Interstitial Os in diamond cubic Si [Fd-3m] (charge +1, spin 1/2, about D2d symmetry, nucleus: Si with 4 Si at 2.33 to 2.36 Å, 4.79 Å from the atom with the most spin, mean of 4 alike) was studied in HSE06 hybrid DFT (remark: sensitive to the k-mesh), where its net spin on the atom (in its Voronoi cell) equals 0.001 electrons, its net s spin on the atom (in its PAW sphere) equals -0.001 electrons, its net p spin on the atom (in its PAW sphere) equals -0.003 electrons and its net d spin on the atom (in its PAW sphere) equals 0.001 electrons.